Relaxed structures from a DFT study of interstitial O near the interface of SiO2 on 4H-SiC(11-20)

They can include metastable forms and reference structures, such as a clean host or a free molecule. Learned potentials proposed many of the starting structures, and made any amorphous part.

A periodic cell (C160H8O115Si212, charge +2), relaxed in HSE06:
495
Lattice="10.6618 10.0772 0 -10.6618 10.0772 0 0.455 0.5969 26.1351" pbc="T T T"
C -2.525 12.171 0.535
C 8.108 12.186 0.535
C -6.054 7.074 0.62
C 4.504 7.09 0.642
C -4.185 9.54 0.629
C 6.403 9.516 0.615
Si -7.845 10.229 0.618
C 2.804 12.133 0.621
C -7.82 12.152 0.587
Si 4.566 5.189 0.722
Si 6.325 7.618 0.661
C -9.57 9.514 0.747
Si -2.461 10.267 0.717
Si 2.808 10.261 0.713
Si 8.115 10.275 0.725
Si 4.585 15.261 0.721
C -0.6 17.297 0.742
Si 1.041 2.621 0.774
C 0.968 4.524 0.797
C -4.291 4.639 0.817
C -0.673 7.191 0.789
Si -4.302 7.676 0.782
Si 1.01 12.698 0.754
Si -4.318 12.791 0.774
Si 6.346 12.811 0.774
C 0.927 14.59 0.772
C -4.328 14.666 0.82
Si -0.743 15.431 0.789
Si -0.693 5.295 0.877
Si 1.06 7.76 0.85
Si 1.187 17.748 0.889
O 1.138 9.544 1.015
Si 0.136 0.165 2.224
Si -1.635 2.705 2.159
C 3.685 4.571 2.246
C 7.264 7.103 2.213
Si -6.924 7.714 2.248
Si 3.698 7.717 2.248
C -6.961 9.614 2.185
C 3.673 9.624 2.222
C 9.018 9.656 2.232
Si -5.192 10.244 2.179
Si 5.461 10.23 2.171
Si 3.704 12.749 2.212
Si -6.96 12.753 2.19
Si -1.635 12.799 2.151
C 3.699 14.631 2.238
Si -1.613 17.845 2.233
C 0.129 2.053 2.264
C -1.632 4.602 2.307
Si -3.4 5.227 2.35
Si 1.917 5.188 2.292
C -3.384 7.114 2.288
C 1.923 7.098 2.312
Si -1.621 7.767 2.325
C -1.593 9.647 2.255
Si 0.146 10.257 2.35
C -5.19 12.123 2.264
C 0.142 12.105 2.26
C 5.469 12.126 2.255
C -1.628 14.688 2.27
Si 1.916 15.232 2.284
Si -3.411 15.296 2.312
C 2.004 17.103 2.363
C -4.285 9.621 3.731
C 6.357 9.616 3.725
Si -7.849 10.244 3.746
C -7.858 12.138 3.736
C -2.518 12.166 3.725
C 8.136 12.158 3.727
Si 1.024 2.682 3.797
C -4.309 4.57 3.823
C 1.03 4.574 3.819
Si -0.74 5.203 3.844
Si 4.583 5.201 3.79
C -6.042 7.1 3.776
C -0.737 7.107 3.821
C 4.597 7.102 3.764
Si -4.285 7.74 3.818
Si 1.038 7.72 3.849
Si 6.376 7.73 3.762
C -9.622 9.606 3.756
C 1.041 9.61 3.82
Si -2.519 10.28 3.789
Si 2.817 10.252 3.794
Si 8.133 10.265 3.767
C 2.804 12.139 3.755
Si -4.304 12.765 3.793
Si 1.028 12.761 3.811
Si 6.358 12.755 3.796
C 1.024 14.636 3.813
C -4.308 14.652 3.815
Si -0.747 15.289 3.81
Si 4.582 15.278 3.794
C -0.74 17.189 3.776
Si 1.046 17.794 3.821
Si 0.142 0.167 5.307
C 0.136 2.061 5.321
Si -1.639 2.687 5.303
C -1.64 4.576 5.346
C 3.695 4.574 5.318
C -3.401 7.103 5.333
C 1.933 7.097 5.348
C 7.254 7.106 5.301
Si -6.962 7.726 5.314
Si 3.708 7.723 5.318
C -6.964 9.614 5.285
C -1.64 9.625 5.317
C 3.7 9.612 5.309
C 9.021 9.623 5.297
Si 5.474 10.244 5.297
Si -5.191 10.251 5.297
C -5.191 12.14 5.316
C 0.134 12.138 5.33
C 5.469 12.136 5.318
Si -6.97 12.761 5.296
Si -1.639 12.776 5.305
Si 3.694 12.764 5.312
C -1.638 14.66 5.33
C 3.693 14.652 5.319
Si -3.414 15.288 5.341
Si 1.918 15.281 5.344
C 1.926 17.175 5.343
Si -1.633 17.81 5.316
Si -3.414 5.206 5.356
Si 1.924 5.201 5.351
Si -1.634 7.734 5.354
Si 0.136 10.252 5.356
C -6.073 7.102 6.839
C 4.593 7.1 6.84
Si 6.366 7.727 6.846
C -9.636 9.616 6.842
C -4.306 9.617 6.834
C 6.359 9.616 6.832
Si -7.859 10.246 6.837
Si 8.135 10.248 6.845
C -7.861 12.139 6.828
C -2.531 12.145 6.838
C 2.8 12.14 6.837
C 8.131 12.141 6.837
C -0.744 17.184 6.847
Si 1.024 2.685 6.866
C -4.306 4.574 6.871
C 1.029 4.574 6.872
Si -0.744 5.207 6.879
Si 4.586 5.205 6.86
C -0.738 7.104 6.867
Si -4.301 7.729 6.864
Si 1.037 7.726 6.882
C 1.029 9.615 6.868
Si 2.806 10.247 6.856
Si -2.533 10.254 6.858
Si -4.308 12.767 6.861
Si 1.024 12.768 6.875
Si 6.355 12.762 6.864
C -4.302 14.655 6.865
C 1.027 14.653 6.869
Si -0.747 15.289 6.866
Si 4.583 15.285 6.863
Si 1.031 17.805 6.869
C 0.13 2.065 8.4
Si -1.645 2.689 8.39
C -1.638 4.577 8.396
C 3.695 4.574 8.387
Si -3.412 5.208 8.406
Si 1.922 5.206 8.41
C -3.406 7.103 8.385
C 1.928 7.102 8.4
C 7.256 7.104 8.376
Si -6.966 7.726 8.377
Si -1.633 7.73 8.402
Si 3.702 7.724 8.381
C -6.974 9.614 8.37
C -1.644 9.619 8.385
C 3.691 9.612 8.381
C 9.019 9.618 8.376
Si -5.201 10.248 8.381
Si 5.466 10.245 8.382
Si 0.132 10.25 8.407
C -5.2 12.142 8.39
C 0.129 12.143 8.405
C 5.462 12.139 8.392
Si -6.977 12.763 8.376
Si -1.645 12.77 8.391
Si 3.686 12.764 8.383
C -1.637 14.656 8.389
C 3.692 14.652 8.389
Si -3.411 15.287 8.4
Si 1.919 15.286 8.407
C 1.922 17.181 8.393
Si -1.633 17.807 8.388
Si 0.133 20.326 8.389
Si 1.016 2.689 9.95
C -4.301 4.575 9.933
C 1.032 4.577 9.94
Si -0.742 5.209 9.929
Si 4.589 5.204 9.928
C -6.068 7.098 9.893
C -0.734 7.104 9.923
C 4.597 7.097 9.897
Si -4.294 7.729 9.918
Si 1.037 7.73 9.937
Si 6.37 7.728 9.915
C -9.647 9.622 9.923
C -4.314 9.618 9.913
C 1.017 9.621 9.935
C 6.35 9.617 9.914
Si -7.87 10.244 9.913
Si -2.539 10.249 9.923
Si 2.794 10.243 9.923
Si 8.125 10.248 9.917
C -7.873 12.136 9.896
C -2.541 12.143 9.92
C 2.789 12.135 9.901
C 8.121 12.142 9.92
Si -4.316 12.766 9.938
Si 6.346 12.764 9.941
C -4.299 14.654 9.93
C 1.031 14.654 9.939
Si -0.743 15.288 9.923
Si 4.587 15.282 9.928
C -0.737 17.182 9.914
Si 1.033 17.808 9.929
Si 1.016 12.768 9.955
C -3.379 7.105 11.436
C 7.283 7.105 11.437
Si -6.958 7.714 11.421
Si 3.707 7.713 11.428
C -6.984 9.604 11.444
C 9.008 9.623 11.446
Si -5.221 10.254 11.449
Si -6.993 12.759 11.43
Si 3.669 12.758 11.435
C -1.627 14.657 11.45
C 0.111 2.082 11.503
Si -1.659 2.692 11.461
C -1.627 4.579 11.453
C 3.698 4.563 11.455
Si -3.404 5.208 11.466
Si 1.932 5.211 11.477
C 1.933 7.104 11.458
Si -1.609 7.736 11.461
C -1.653 9.623 11.45
C 3.68 9.603 11.453
Si 0.121 10.26 11.477
Si 5.443 10.252 11.454
C -5.217 12.145 11.473
C 5.445 12.144 11.476
C 0.111 12.158 11.509
Si -1.659 12.77 11.461
C 3.696 14.639 11.455
Si -3.403 15.286 11.464
Si 1.931 15.288 11.476
C 1.93 17.182 11.451
Si -1.61 17.814 11.455
Si 0.12 20.337 11.467
C -6.011 7.036 12.884
C 4.653 7.036 12.893
Si -4.279 7.742 12.943
C -7.93 12.114 12.901
C 2.733 12.112 12.907
C -4.285 4.571 13.013
C 1.08 4.623 13.043
Si -0.712 5.233 12.967
Si 4.599 5.16 13
C -0.706 7.115 12.998
Si 1.075 7.745 13.01
Si 6.385 7.741 12.95
C -4.358 9.632 12.976
C 0.999 9.621 13.006
C 6.304 9.631 12.982
Si -7.9 10.235 12.978
Si -2.58 10.229 12.982
Si 2.766 10.233 12.989
Si 8.083 10.228 12.98
C -2.579 12.126 12.987
C 8.084 12.125 12.989
Si -4.332 12.766 13.031
Si 6.329 12.765 13.035
C -4.283 14.649 13.012
C 1.08 14.7 13.043
Si 4.597 15.237 12.999
Si -0.712 15.31 12.965
C -0.708 17.191 12.993
Si 1.071 17.823 13.001
C 0.997 19.699 12.996
Si 1.016 2.726 13.055
Si 1.016 12.802 13.062
Si -1.685 2.734 14.436
Si -6.81 7.687 14.376
Si 3.86 7.685 14.391
Si -7.095 12.673 14.424
Si 3.568 12.674 14.429
Si -1.686 12.811 14.435
C -1.629 4.614 14.471
Si -3.38 5.303 14.49
C -3.403 7.163 14.486
C 2.078 7.21 14.526
C 7.262 7.162 14.496
Si -1.644 7.704 14.52
C -6.951 9.528 14.47
C 3.714 9.527 14.483
C -1.677 9.56 14.46
C 8.987 9.559 14.456
Si 0.032 10.219 14.506
Si 10.693 10.223 14.496
C -1.627 14.69 14.47
Si -3.378 15.38 14.491
C 2.072 17.288 14.516
Si -1.64 17.78 14.519
C 0.061 2.044 14.58
C 3.722 4.499 14.578
Si 1.992 5.33 14.59
Si -5.223 10.226 14.562
Si 5.445 10.225 14.575
C -5.308 12.122 14.554
C 0.058 12.117 14.589
C 5.356 12.123 14.562
C 3.721 14.578 14.578
Si 1.991 15.408 14.588
H -2.171 9.937 15.363
H 8.494 9.937 15.359
H -7.789 12.16 15.62
H 2.872 12.165 15.627
O -5.916 7.268 15.709
O 4.757 7.268 15.725
O -4.239 5.016 15.85
O 0.958 5.068 15.815
O -0.97 6.927 15.843
O -7.607 9.484 15.776
O -4.47 9.469 15.812
O 3.056 9.481 15.789
O 6.2 9.467 15.824
O -5.191 12.77 15.849
O -4.236 15.088 15.849
O 0.961 15.139 15.815
O -0.962 17 15.84
O 0.559 19.551 15.845
Si -0.647 5.321 15.903
Si -4.385 7.824 15.941
O 0.558 9.464 15.854
O 5.47 12.776 15.856
Si -0.645 15.393 15.904
Si 1.78 18.495 15.937
O 0.343 2.443 15.964
Si 6.291 7.823 15.966
Si 1.783 8.412 15.952
O -2.21 12.421 15.955
O 8.465 12.419 15.961
O 0.331 12.512 15.978
Si -5.677 14.357 15.975
Si 4.982 14.363 15.978
Si -0.961 2.816 16.926
Si -0.98 12.888 16.93
O -1.054 4.432 17.207
O -1.056 14.504 17.208
O 1.66 7.622 17.346
O 1.651 17.703 17.326
O 4.348 4.592 17.413
O -3.765 7.49 17.402
O 6.92 7.491 17.429
O 4.34 14.684 17.413
O -0.936 2.086 18.332
O -0.992 12.147 18.333
Si 1.692 7.791 18.945
Si -3.575 8.124 18.881
Si 7.128 8.124 18.915
Si 1.679 17.871 18.923
O -2.129 8.858 18.971
O 8.567 8.875 18.987
Si -6.128 14.344 18.971
Si 4.496 14.354 18.974
O -4.873 9.064 19.121
O 5.815 9.051 19.133
O -7.41 8.013 19.241
O 3.26 8.04 19.254
O 0.558 8.889 19.333
O -6.623 12.858 19.278
O 3.967 12.88 19.271
O 0.587 18.997 19.33
O -4.571 14.433 19.367
O 6.051 14.402 19.382
O -7.032 10.415 19.623
O 3.682 10.433 19.645
O 1.365 6.475 19.839
Si -6.314 9.019 19.844
O 1.321 16.543 19.787
Si -1.343 2.126 19.887
O 3.689 5.281 19.874
Si 4.377 9.023 19.858
Si -1.383 12.18 19.892
O 3.66 15.378 19.877
Si -0.892 9.192 19.971
Si -0.859 19.296 19.992
O -3.581 7.062 20.09
O -2.928 12.544 20.128
O 7.765 12.555 20.085
O 1.714 2.051 20.244
O 7.151 7.098 20.161
Si -7.369 11.827 20.235
Si 3.274 11.83 20.244
O 1.687 12.091 20.257
O -1.036 10.718 20.446
O 9.663 10.75 20.447
Si -3.802 13.792 20.634
Si 6.854 13.755 20.623
O -0.54 13.26 20.741
O -0.514 3.203 20.756
Si 2.437 5.707 20.787
Si 2.383 15.798 20.76
Si 0.978 3.003 21.314
O -2.98 4.874 21.314
Si 0.951 13.078 21.296
O -2.942 14.957 21.329
O 1.702 4.435 21.44
O -1.015 8.373 21.367
O -6.096 8.649 21.407
O 4.601 8.648 21.415
O 1.671 14.51 21.408
O -0.947 18.509 21.393
Si -3.641 6.323 21.513
Si -3.499 16.442 21.596
O -6.934 11.856 21.792
O 3.699 11.888 21.805
O -4.849 13.333 21.757
O 5.848 13.258 21.764
O 3.024 6.603 22.01
O 2.909 16.733 21.984
O -5.157 6.283 22.081
O 5.662 6.386 22.224
Si -6.34 7.359 22.345
O 1.727 9.397 22.263
Si 4.396 7.378 22.383
O -2.803 7.05 22.688
Si -1.804 8.299 22.744
Si -5.668 12.305 22.658
Si 4.996 12.259 22.665
O -2.541 17.077 22.734
O 1.03 2.304 22.79
O 0.994 12.4 22.78
Si -1.673 18.432 22.819
O -4.755 11.032 23.011
O 5.86 10.957 23.014
O -2.653 9.592 23.184
O 7.978 9.564 23.164
C 1.51 9.75 23.306
O -6.269 7.859 23.887
O 4.322 7.939 23.909
Si 7.159 10.712 23.937
Si -3.47 10.767 23.927
O -0.768 7.995 23.982
O -2.529 12.078 23.984
O 8.03 12.086 23.959
O -6.132 12.987 24.036
O -0.53 18.362 23.971
O -0.62 3.729 24.064
O 4.545 12.948 24.053
O -0.586 13.85 24.13
Si 0.873 3.117 24.169
Si 0.875 13.178 24.178
O 2.219 4.026 24.369
O 2.234 14.065 24.383
O -3.008 4.569 24.463
O -3.055 14.613 24.463
Si -2.003 3.252 24.76
Si -1.993 13.378 24.784
Si 3.641 3.667 25.126
Si 3.652 13.707 25.134
Si -6.688 8.351 25.353
Si 3.91 8.387 25.381
O -4.121 10.428 25.401
O 6.442 10.454 25.404
Si -0.354 19.054 25.409
O 4.309 5.099 25.541
O 7.415 7.402 25.47
Si -1.178 8.364 25.478
O -6.766 9.983 25.48
O 9.151 10.107 25.542
Si -2.899 15.865 25.513
O 0.977 20.022 25.541
O 0.776 2.446 25.646
Si -2.785 5.74 25.555
O -2.816 7.557 25.619
O -1.34 9.971 25.613
O 3.747 10.028 25.551
O 0.817 12.42 25.627
O 4.338 15.125 25.562
O -1.187 5.63 25.716
O 2.337 7.953 25.655
H -4.623 12.932 25.742
H 6.027 13.009 25.733
O -1.294 15.739 25.696
O 2.505 17.813 25.721
H 1.908 5.532 26.044
H 1.904 15.581 26.033

A periodic cell (C160H8O115Si212, charge +1, net moment 1 μB), relaxed in HSE06:
495
Lattice="10.6618 10.0772 0 -10.6618 10.0772 0 0.455 0.5969 26.1351" pbc="T T T"
C -2.536 12.185 0.537
C 8.105 12.187 0.545
C -4.164 9.505 0.585
C 6.414 9.517 0.633
Si -7.845 10.222 0.615
C 2.81 12.129 0.633
C -7.826 12.155 0.587
Si 4.575 5.192 0.731
C -6.111 7.066 0.654
C 4.541 7.092 0.667
C -0.605 7.264 0.722
Si -4.316 7.609 0.662
Si 6.348 7.622 0.682
Si -2.454 10.276 0.696
Si 2.832 10.258 0.735
Si 8.121 10.284 0.731
Si 4.58 15.253 0.739
Si 1.034 2.636 0.774
C 0.95 4.543 0.786
C -4.319 4.587 0.846
Si -0.721 5.355 0.812
C -9.572 9.514 0.752
Si 1.018 12.695 0.764
Si -4.318 12.799 0.776
Si 6.336 12.798 0.794
C 0.93 14.588 0.782
C -4.323 14.673 0.83
Si -0.738 15.431 0.8
C -0.606 17.298 0.753
Si 1.13 7.731 0.898
Si 1.179 17.747 0.901
O 1.182 9.543 1.035
Si -1.632 2.728 2.148
Si -1.636 12.797 2.148
Si 0.138 0.172 2.226
C 3.687 4.566 2.249
C -3.384 7.108 2.223
C 7.277 7.102 2.233
Si -6.934 7.707 2.246
Si -1.617 7.77 2.237
C -6.958 9.612 2.182
C 3.689 9.617 2.245
C -1.589 9.654 2.239
C 9.023 9.658 2.239
Si -5.173 10.219 2.151
Si 5.471 10.227 2.189
Si -6.956 12.746 2.186
Si 3.706 12.746 2.225
Si -1.607 17.848 2.245
C 0.13 2.059 2.265
C -1.621 4.626 2.287
Si -3.402 5.222 2.327
Si 1.915 5.182 2.291
Si 3.728 7.714 2.269
Si 0.152 10.253 2.35
C -5.187 12.111 2.257
C 0.144 12.103 2.265
C 5.466 12.111 2.279
C 3.688 14.622 2.255
C -1.624 14.687 2.28
Si 1.914 15.231 2.295
Si -3.405 15.296 2.321
C 1.968 7.087 2.358
C 1.991 17.102 2.377
C -4.279 9.614 3.719
C 6.369 9.614 3.74
Si -7.842 10.243 3.74
C -7.856 12.138 3.736
C -2.515 12.162 3.725
C 8.142 12.167 3.727
Si 1.025 2.684 3.795
C -4.304 4.572 3.825
C 1.03 4.574 3.82
Si -0.741 5.213 3.822
Si 4.587 5.197 3.793
C -6.039 7.098 3.772
C -0.738 7.117 3.782
C 4.617 7.098 3.784
Si -4.272 7.729 3.77
Si 6.389 7.729 3.777
C -9.618 9.609 3.759
C 1.046 9.608 3.825
Si 2.821 10.248 3.803
Si -2.513 10.272 3.773
Si 8.141 10.273 3.77
C 2.803 12.134 3.766
Si -4.302 12.756 3.786
Si 1.028 12.758 3.816
Si 6.362 12.76 3.799
C -4.305 14.646 3.82
C 1.022 14.633 3.823
Si -0.745 15.289 3.817
Si 4.586 15.277 3.794
C -0.738 17.189 3.789
Si 1.045 17.795 3.827
Si 1.039 7.717 3.854
C 0.139 2.062 5.322
Si -1.635 2.694 5.298
C -1.634 4.581 5.338
C 3.697 4.572 5.322
Si -3.41 5.208 5.347
Si 1.925 5.2 5.349
C -3.399 7.104 5.311
C 7.262 7.103 5.316
Si -6.953 7.723 5.307
Si -1.631 7.733 5.324
Si 3.712 7.721 5.325
C -6.959 9.612 5.283
C -1.637 9.625 5.311
C 3.705 9.61 5.319
C 9.027 9.626 5.303
Si -10.514 10.247 5.306
Si -5.184 10.244 5.283
Si 5.48 10.245 5.303
C -5.188 12.135 5.314
C 0.135 12.136 5.335
C 5.473 12.136 5.325
Si -6.967 12.758 5.293
Si -1.639 12.772 5.303
Si 3.697 12.764 5.315
C -1.637 14.657 5.336
C 3.695 14.651 5.324
Si -3.412 15.284 5.344
Si 1.922 15.28 5.346
C 1.932 17.175 5.348
Si -1.628 17.811 5.323
C 1.935 7.096 5.357
Si 0.137 10.249 5.355
C -6.068 7.101 6.838
C 4.596 7.098 6.849
Si -4.295 7.728 6.845
C -9.631 9.617 6.844
C -4.303 9.616 6.828
C 6.364 9.615 6.839
Si -7.853 10.245 6.831
Si -2.53 10.25 6.849
Si 8.139 10.251 6.845
C -7.858 12.139 6.828
C -2.529 12.143 6.838
C 2.801 12.139 6.843
C 8.135 12.144 6.838
Si 1.026 2.685 6.864
C -4.301 4.576 6.871
C 1.031 4.574 6.874
Si -0.742 5.209 6.869
Si 4.588 5.203 6.861
C -0.737 7.106 6.854
Si 1.038 7.725 6.882
Si 6.37 7.727 6.852
C 1.032 9.615 6.871
Si 2.808 10.246 6.859
Si -4.306 12.763 6.857
Si 1.025 12.767 6.875
Si 6.359 12.765 6.864
C -4.301 14.652 6.869
C 1.029 14.653 6.874
Si -0.744 15.288 6.868
Si 4.587 15.285 6.861
C -0.739 17.184 6.854
Si 1.037 17.805 6.87
C 0.133 2.066 8.401
Si -1.642 2.69 8.387
C -1.634 4.579 8.393
C 3.696 4.573 8.39
Si -3.409 5.209 8.4
Si 1.923 5.206 8.409
C -3.403 7.104 8.376
C 1.929 7.102 8.404
C 7.259 7.103 8.382
Si -6.96 7.725 8.372
Si -1.63 7.73 8.39
Si 3.704 7.724 8.384
C -6.971 9.614 8.368
C -1.641 9.619 8.382
C 3.694 9.612 8.386
C 9.022 9.619 8.379
Si -5.197 10.246 8.373
Si 5.469 10.246 8.384
Si 0.134 10.25 8.406
C -5.198 12.14 8.389
C 0.131 12.143 8.409
C 5.465 12.14 8.395
Si -6.975 12.762 8.373
Si -1.644 12.768 8.389
Si 3.688 12.764 8.384
C -1.635 14.656 8.392
C 3.696 14.652 8.39
Si -3.409 15.286 8.4
Si 1.922 15.286 8.408
C 1.927 17.181 8.396
Si -1.63 17.807 8.39
Si 0.136 20.327 8.387
Si 1.017 2.69 9.948
C -4.298 4.577 9.932
C 1.034 4.577 9.942
Si -0.74 5.21 9.924
Si 4.59 5.204 9.928
C -6.064 7.098 9.891
C -0.732 7.105 9.918
C 4.598 7.097 9.902
Si -4.291 7.729 9.909
Si 1.038 7.73 9.937
Si 6.372 7.728 9.917
C -9.644 9.623 9.924
C -4.312 9.618 9.909
C 1.018 9.622 9.937
C 6.352 9.618 9.918
Si -7.868 10.244 9.909
Si -2.536 10.248 9.918
Si 2.796 10.243 9.925
Si 8.128 10.249 9.917
C -7.871 12.136 9.896
C -2.539 12.143 9.921
C 2.79 12.135 9.904
C 8.123 12.143 9.92
Si -4.314 12.765 9.935
Si 6.349 12.765 9.94
C -4.297 14.654 9.932
C 1.033 14.655 9.941
Si -0.741 15.287 9.924
Si 4.589 15.282 9.926
C -0.734 17.182 9.918
Si 1.036 17.808 9.928
Si 1.017 12.768 9.955
C -3.377 7.106 11.432
C 7.284 7.106 11.441
Si -6.956 7.715 11.418
Si 3.709 7.714 11.431
C -6.982 9.605 11.443
C -1.652 9.623 11.449
C 9.009 9.623 11.447
Si -5.219 10.254 11.444
Si -6.992 12.759 11.428
Si 3.67 12.758 11.435
C 0.112 2.082 11.503
Si -1.657 2.693 11.46
C -1.625 4.58 11.451
C 3.699 4.564 11.457
Si -3.402 5.209 11.463
Si 1.933 5.211 11.477
C 1.934 7.105 11.461
Si -1.607 7.737 11.456
C 3.682 9.604 11.457
Si 0.122 10.26 11.477
Si 5.445 10.253 11.455
C -5.216 12.145 11.472
C 5.446 12.144 11.478
C 0.112 12.159 11.511
Si -1.658 12.77 11.461
C 3.698 14.64 11.456
C -1.626 14.657 11.451
Si -3.402 15.286 11.464
Si 1.932 15.288 11.475
C 1.933 17.182 11.451
Si -1.609 17.814 11.456
Si 0.121 20.338 11.466
C -6.01 7.037 12.881
C 4.653 7.037 12.898
Si -4.278 7.742 12.938
C -7.929 12.115 12.9
C 2.734 12.113 12.909
C -4.283 4.572 13.012
C 1.081 4.625 13.045
Si -0.711 5.234 12.966
Si 4.599 5.16 13.002
C -0.705 7.116 12.997
Si 1.076 7.746 13.013
Si 6.386 7.741 12.952
C -4.357 9.633 12.972
C 1 9.622 13.008
C 6.305 9.632 12.985
Si -7.899 10.236 12.974
Si -2.579 10.229 12.979
Si 2.766 10.234 12.991
Si 8.084 10.229 12.98
C -2.578 12.126 12.988
C 8.085 12.126 12.989
Si -4.332 12.767 13.03
Si 6.331 12.766 13.034
C -4.283 14.649 13.014
C 1.081 14.7 13.043
Si 4.599 15.238 12.997
Si -0.711 15.31 12.966
C -0.706 17.192 12.995
Si 1.072 17.824 13
C 0.998 19.7 12.995
Si 1.016 2.727 13.054
Si 1.017 12.803 13.063
Si -1.684 2.735 14.436
Si -6.811 7.688 14.371
Si 3.86 7.686 14.396
Si -7.096 12.675 14.423
Si 3.569 12.676 14.429
Si -1.686 12.811 14.436
C -1.629 4.615 14.47
Si -3.381 5.305 14.489
C -3.404 7.165 14.482
C 2.077 7.212 14.534
C 7.263 7.163 14.497
Si -1.644 7.705 14.517
C -6.952 9.53 14.466
C 3.714 9.528 14.487
C -1.677 9.56 14.458
C 8.988 9.559 14.457
Si 0.032 10.221 14.506
Si 10.695 10.224 14.495
C -1.627 14.69 14.471
Si -3.378 15.38 14.493
C 2.073 17.289 14.514
Si -1.639 17.779 14.52
C 0.061 2.045 14.581
C 3.722 4.5 14.58
Si 1.992 5.332 14.593
Si -5.224 10.229 14.555
Si 5.445 10.226 14.576
C -5.309 12.124 14.552
C 0.058 12.118 14.592
C 5.357 12.124 14.562
C 3.723 14.58 14.576
Si 1.992 15.408 14.587
H -2.172 9.937 15.361
H 8.497 9.937 15.36
H -7.788 12.161 15.62
H 2.875 12.168 15.628
O -5.917 7.271 15.704
O 4.76 7.272 15.73
O -4.24 5.018 15.848
O 0.957 5.07 15.816
O -0.97 6.928 15.841
O -7.606 9.485 15.773
O -4.471 9.474 15.805
O 3.057 9.483 15.794
O 6.202 9.469 15.825
O -5.192 12.77 15.85
O 0.962 15.138 15.813
O -0.961 16.999 15.841
O 0.561 19.552 15.843
Si -0.649 5.322 15.902
Si -4.387 7.83 15.934
O 0.558 9.469 15.855
O 5.471 12.777 15.856
O -4.237 15.088 15.851
Si -0.644 15.391 15.905
Si 1.781 18.495 15.935
O 0.343 2.444 15.965
Si 6.295 7.825 15.967
Si 1.782 8.416 15.962
O -2.211 12.421 15.956
O 8.465 12.421 15.96
O 0.329 12.509 15.982
Si -5.678 14.357 15.979
Si 4.981 14.364 15.979
Si -0.962 2.818 16.928
Si -0.982 12.884 16.936
O -1.056 4.434 17.205
O -1.055 14.502 17.209
O 1.645 17.7 17.32
O 4.344 4.593 17.416
O -3.771 7.5 17.392
O 6.934 7.494 17.425
O 1.65 7.641 17.363
O 4.33 14.682 17.408
O -0.937 2.09 18.333
O -0.999 12.144 18.338
Si -3.605 8.105 18.886
Si 7.136 8.12 18.917
Si 1.67 17.866 18.919
Si 1.674 7.797 18.966
O -2.148 8.806 19.02
O 8.561 8.895 18.992
Si -6.132 14.351 18.978
Si 4.468 14.352 18.973
O 5.809 9.021 19.141
O -4.888 9.068 19.125
O -7.426 8.03 19.234
O 3.237 8.063 19.281
O -6.638 12.868 19.284
O 3.852 12.916 19.278
O 0.576 18.989 19.326
O 0.535 8.877 19.375
O 6.025 14.33 19.365
O -4.572 14.437 19.363
O 3.731 10.457 19.62
O -7.03 10.423 19.653
O 1.364 6.468 19.843
O 1.31 16.528 19.767
Si -1.336 2.131 19.892
O 3.695 5.297 19.882
Si -6.325 9.017 19.859
Si 4.375 9.03 19.871
Si -1.398 12.166 19.899
O 3.673 15.42 19.862
O -3.681 6.997 20.043
Si -0.919 9.163 20.026
Si -0.86 19.302 19.999
O -2.941 12.546 20.123
O 7.768 12.536 20.092
O 1.703 2.058 20.25
O 7.182 7.085 20.151
Si -7.38 11.838 20.249
Si 3.249 11.816 20.257
O 1.651 12.001 20.29
O -1.076 10.702 20.45
O 9.684 10.758 20.451
Si 6.836 13.725 20.623
Si -3.809 13.796 20.635
O -0.515 3.222 20.75
Si 2.373 15.783 20.743
Si 2.442 5.718 20.8
O -0.548 13.237 20.751
Si 0.973 3.015 21.323
O -3.022 4.862 21.302
Si 0.943 13.037 21.304
O -2.943 14.953 21.334
O 1.713 4.44 21.447
O -1.026 8.365 21.427
O -6.116 8.622 21.414
O 4.582 8.675 21.433
O 1.691 14.462 21.353
O -0.949 18.514 21.399
Si -3.716 6.3 21.491
Si -3.494 16.442 21.594
O -4.87 13.348 21.746
O -6.958 11.886 21.807
O 3.689 11.865 21.81
O 5.833 13.222 21.758
O 3.021 6.626 22.019
O 2.858 16.724 21.979
O -5.229 6.232 22.065
O 5.657 6.399 22.192
Si -6.382 7.332 22.354
Si 4.399 7.395 22.396
O -2.909 7.082 22.628
Si 4.982 12.237 22.677
Si -5.68 12.323 22.662
O -2.545 17.083 22.734
O 1.007 2.321 22.797
Si -1.878 8.284 22.786
O 0.993 12.399 22.799
Si -1.675 18.438 22.827
O 5.859 10.947 23.037
O -4.773 11.045 22.997
O -2.658 9.635 23.163
O 7.982 9.573 23.166
O 1.916 9.598 23.523
O -6.318 7.833 23.891
O 4.386 7.919 23.934
Si -3.48 10.79 23.913
O -0.928 7.891 24.035
C 0.868 9.638 24.005
Si 7.167 10.717 23.955
O -2.563 12.123 23.952
O 8.036 12.088 23.977
O -6.13 13.012 24.039
O -0.532 18.361 23.978
O -0.634 3.752 24.082
O 4.532 12.94 24.055
O -0.587 13.856 24.141
Si 0.854 3.135 24.179
Si 0.874 13.187 24.188
O 2.213 4.032 24.37
O 2.233 14.072 24.391
O -3.058 4.554 24.471
O -3.053 14.64 24.463
Si -2.028 3.282 24.776
Si -2.003 13.39 24.783
Si 3.635 3.679 25.133
Si 3.653 13.706 25.144
Si -0.384 8.829 25.223
Si -6.712 8.324 25.368
Si 3.964 8.386 25.399
O 6.45 10.436 25.418
O -4.122 10.48 25.387
Si -0.357 19.053 25.418
Si -2.885 5.776 25.541
O -3.234 7.383 25.482
O 7.438 7.414 25.486
O -6.778 9.965 25.479
O 9.146 10.103 25.549
Si -2.891 15.875 25.526
O 0.968 20.028 25.549
O 4.308 5.108 25.551
O 3.78 10.022 25.581
O -1.225 10.172 25.57
O 0.828 12.42 25.632
O 4.329 15.12 25.574
O 0.77 2.452 25.65
O -1.278 5.648 25.732
O 2.428 7.892 25.722
H -4.627 12.963 25.739
O -1.287 15.74 25.706
O 2.465 17.808 25.719
H 6.015 12.957 25.765
H 1.922 5.536 26.045
H 1.91 15.582 26.047
